Simulation summary

LiMgH3 [R3c] by DFT-r2SCAN (remark: without LO-TO splitting) => highest optical phonon frequency at Γ 1430 cm⁻¹
Rb2BeO2 [Ibam] by DFT-PBEsol => polycrystalline shear wave velocity 1.784 km s⁻¹, Debye temperature Θ_D from the average sound velocity 231.1 K
YScAg4 [C2/m], (010) biaxial strain, ε_∥ = +1.5%, ε_⊥ = 0 by SevenNet-0 (machine-learned potential) => wavenumber of the lowest-lying optical phonon at the Brillouin zone centre (negative if imaginary) 63.88 cm⁻¹
SrMgAsBr [P4/nmm] by DFT-r2SCAN (remark: without LO-TO splitting) => highest optical phonon frequency at Γ 276 cm⁻¹